DLPNO-CCSD(T)/CBS//B3LYP-D4 plus ωB97M-V/SMD solvation run on aqueous cleavage of the Ge-Ge bond of GeH3-GeH3 (a cluster model of germanium) by HF, 3 further explicit waters, etchant at 1 mol/L, direct path with no adduct (remark: this method missed its lab check; the change with temperature is unreliable; ωB97M-V's barriers for Ge and SiGe are far above those from measured etch rates) finished: common logarithm of the transition-state theory (TST) rate per bond per second in 1 molar etchant at 80 °C = -13.7
LC-ωPBE-D3(BJ)/SMD//B3LYP-D4 run on cleavage of the B–N bond by aqueous OH⁻ in the B(OH)2-NHSiH3 cluster model of SiBN, 3 further explicit waters, etchant at 1 mol/L, associative path (remark: this method missed its lab check; the change with temperature is unreliable) finished: common logarithm of the transition-state theory (TST) rate per bond per second in 1 molar etchant at 80 °C = 2.3
LC-ωPBE-D3(BJ)/SMD//B3LYP-D4 run on Si–Cl bond cleavage in Si(OH)3-Cl by F⁻ in aqueous solution, 3 further explicit waters, etchant at 1 mol/L, associative path (remark: this method missed its lab check; the change with temperature is unreliable) finished: common logarithm of the transition-state theory (TST) rate per bond per second in 1 molar etchant at 80 °C = 6.0
DLPNO-CCSD(T)/CBS//B3LYP-D4 plus ωB97M-V/SMD solvation run on the aqueous cleavage of the Si-F bond of SiH3-F by acid hydrolysis with H3O⁺, 3 further explicit waters, etchant at 1 mol/L, associative path (remark: this method missed its lab check; the change with temperature is unreliable; probably too high, as the hydronium must stay beside the bond) finished: common logarithm of the transition-state theory (TST) rate per bond per second in 1 molar etchant at 80 °C = -0.2, common logarithm of the transition-state theory (TST) rate per bond per second in 1 molar etchant at 160 °C = 0.9
r2SCAN-D4/SMD//B3LYP-D4 run on NH3-assisted Si-O hydrolysis step in aqueous etching of SiO2 (modeled by the Si(OH)F2-OSiH3 cluster), 3 further explicit waters, etchant at 1 mol/L, associative path (remark: this method missed its lab check; the change with temperature is unreliable) finished: common logarithm of the transition-state theory (TST) rate per bond per second in 1 molar etchant at 80 °C = 5.0
r2SCAN-D4/SMD//B3LYP-D4 run on Si–Si bond oxidation in SiH(SiH3)2-SiH3 (Si cluster model) by aqueous ClO⁻, 3 further explicit waters, etchant at 1 mol/L, one-step oxidation (remark: this method missed its lab check; the change with temperature is unreliable) finished: common logarithm of the transition-state theory (TST) rate per bond per second in 1 molar etchant at 80 °C = 5.7
ωB97M-V/C-PCM//B3LYP-D4 run on the aqueous oxidation of the Si-Si bond of Si(SiH3)F2-SiH3 (a cluster model of silicon) by H2O2 with HF, 3 further explicit waters, etchant at 1 mol/L, its parts already together, multistep oxidation (remark: this method missed its lab check; the change with temperature is unreliable) finished: log10 of the per-bond transition state theory rate in s⁻¹ at 80 °C with 1 M preformed etchant complex = -0.5
LC-ωPBE-D3(BJ)/SMD//B3LYP-D4 run on the aqueous cleavage of the Si-O bond of Si(CH3)-O at a corner of the cage Si4O6, whose other corners bear H (a cluster model of a low-k organosilicate) by F⁻, 3 further explicit waters, etchant at 1 mol/L, associative path (remark: this method missed its lab check; the change with temperature is unreliable) finished: common logarithm of the transition-state theory (TST) rate per bond per second in 1 molar etchant at 80 °C = 4.1